Simulation summary

α-Al2O3 in R-3c, F on O's site next to Ge on Al's site, charge -1, spin 1/2, about C1 symmetry, nucleus: O with 4 Al at 1.87 to 1.98 Å, 2.89 Å from the atom with the most spin / DFT-HSE06 (remark: this charge is never the stable one) / p contribution to the site's PAW-sphere spin magnetisation: 0.024 electrons
monoclinic HfO2, defect pair of lanthanum at the hafnium position and lithium in an interstitial position, charge +2, spin 1, about C1 symmetry, nucleus: O with 2 Hf at 2.05 to 2.10 Å, 1 O at 2.10 Å and 1 La at 2.35 Å, 3.31 Å from the atom with the most spin / DFT-HSE06 / p contribution to the site's PAW-sphere spin magnetisation: 0.414 electrons
monoclinic ZrO2, defect pair of calcium at the zirconium position and titanium at the zirconium position, charge -1, spin 1/2, about C1 symmetry, nucleus: O with 3 Zr at 2.06 to 2.15 Å, 2.74 Å from the atom with the most spin / DFT-HSE06 (remark: this charge is never the stable one) / p contribution to the site's PAW-sphere spin magnetisation: 0.017 electrons